Simulation summary

## water-solvated [Pb(C3H2O4)(H2O)3] complex, distorted seesaw, singlet, ligand bound by 1 carboxyl O; ligand, in any protonation state: malonate
B3LYP-D4/C-PCM with no outer waters results
r(Pb–O_carboxyl): 2.365 angstrom
shortest Pb–O(aqua) bond length: 2.479 angstrom
length of the longest lead–water bond: 2.598 angstrom